Computed values

GaSb, zinc substitutional on gallium (Zn_Ga), q = -1 / hybrid DFT (HSE06) / Zn–Sb distance to the 4 nearest Sb neighbors: 2.62 Å / stretching force constant between zinc and each of its 4 nearest antimony atoms: 4.4 eV/Å²